Computed values

[rev-vdW-DF2] O transfer from adsorbed O3 to the surface, leaving adsorbed O2, on Ir(111) already bearing 1.2 MeCp ligands per square nanometer, supercell area of 1.61 nm² (remark: this method missed its lab check on clean surfaces' barriers; no saddle, as the path falls straight to the products; the top lies below the separated reactants or products): energy of the highest point on the proposed reaction path with respect to the isolated adsorbed products = 2.10 eV, top of the proposed energy profile, with the gas-phase reactant as the zero of energy = -2.93 eV
[optB88-vdW//rev-vdW-DF2] reaction Al(CH3)3* → Al(CH3)2* + CH3* on Al/Ni-terminated NiAl(110) precovered with 8.5 CO per nm², supercell area of 0.94 nm² (remark: the same calculation in rev-vdW-DF2 missed its lab check on clean surfaces' barriers; the barrier may be far too high, as the top wasn't joined to the reactant; no saddle, as the path falls straight to the products): energy of the highest point on the proposed reaction path with respect to the isolated adsorbed products = 0.37 eV
[RPBE//rev-vdW-DF2] reaction O2* → 2 O* on Ru(0001) precovered with 2.9 tmm per nm², 1.02 nm² cell, tmm: trimethylenemethane (remark: no saddle, as the path falls straight to the products; the top lies below the separated reactants or products): energy of the highest point on the proposed reaction path with respect to the isolated adsorbed products = 3.27 eV
[rev-vdW-DF2] bond-breaking step SiH4* → SiH3* + H* on chlorine-precovered molybdenum (110), 8.9 Cl nm⁻², supercell area of 1.12 nm² (remark: this method missed its lab check on clean surfaces' barriers; the layer rearranges into a higher form than its reference, and a lower one may exist; the barrier may be far too high, as the top wasn't joined to the reactant; getting through the layer probably has a higher barrier; no saddle, as the path falls straight to the products): energy of the highest point on the proposed reaction path with respect to the isolated adsorbed products = 0.26 eV, top of the proposed energy profile, with the gas-phase reactant as the zero of energy = 0.21 eV
[rev-vdW-DF2] bond-breaking step SiH4* → SiH3* + H* on chlorine-precovered rhodium (111), 4.0 Cl nm⁻², supercell area of 1.01 nm² (remark: this method missed its lab check on clean surfaces' barriers; an adsorbed state may be short-lived; no saddle was found on the path; further bonds break past the saddle): energy of the highest point on the proposed reaction path with respect to the isolated adsorbed products = 1.85 eV